Computed values

Calculations on a Cl atom (in Cl3Ge; bonded to Ge) of reacted GeCl4 (split into Cl3Ge (on Hf and O) and Cl (on Hf)) on surface-hydroxylated m-HfO₂(1̄11) (2.3 OH_t and 2.3 OH_br per nm²) (surface coverage 0.76 nm⁻²) with r2SCAN+rVV10 (remark: other products may be lower) yield a bond length Cl-Ge of 2.18 Å and a height above the adsorbate-free surface's top heavy atom of 1.6 Å.
Calculations on a Cl atom (bonded to Ge, and to Cu of the surface; one of 2 alike) of intact adsorbed GeCl2 on bare Cu(111) (coverage 1.14 per nm²) with r2SCAN+rVV10 (remark: at best metastable, as a reacted form is lower) yield a bond length Cl-Ge of 2.38 Å, a bond length Cl-Cu (to the surface) of 2.37 Å and a height above the adsorbate-free surface's top heavy atom of 2.4 Å.